Task: estimate the r2SCAN meta-GGA result for FeGa6La2 in Fm-3m.
Answer: reflectance dip wavelength 510 nm and reflectance at the local minimum of the reflection spectrum 53 %

Q: What does r2SCAN meta-GGA give for Cd2O8Pt3 in R-3m?
A: The non-SOC r2SCAN band gap is 1.96 eV.

Task: estimate the r2SCAN meta-GGA result for BaCo2In9 in P6/mmm.
Answer: C11 115 GPa, C12 48.6 GPa, C13 36.2 GPa, C33 104 GPa and C44 40.1 GPa

Task: estimate the r2SCAN meta-GGA result for Li3Np2ScSe6 in C2/m.
Answer: magnetic polarization J 0.33 T

Q: What does r²SCAN shifted to the HSE06 gap give for AlHLiO5P in P-1?
A: The n∞ is 1.61, the electronic dielectric constant is 2.58, the RI at 589 nm is 1.62, the birefringence in the long-wavelength limit is 0.025, the double refraction for 589 nm light is 0.025 and the V-number is 96.
In the lab, it shows a refractive index of 1.6211 (at 589 nm, least principal value).

Task: estimate the r2SCAN meta-GGA result for Li4ICl3 in Pmn21.
Answer: minimum Li–Cl interatomic distance 2.36 angstrom and minimum Li–I interatomic distance 2.74 angstrom

Task: estimate the r²SCAN+U result for CuK2NiO4 in Fdd2.
Answer: E_hull 134 meV/atom and density ρ 2.80 g/cm3

Q: What does r2SCAN meta-GGA give for CrSiV6 in Pm-3?
A: The shortest V–V bond length is 2.32 angstrom, the minimum V–Cr interatomic distance is 2.62 angstrom and the minimum V–Si interatomic distance is 2.63 angstrom.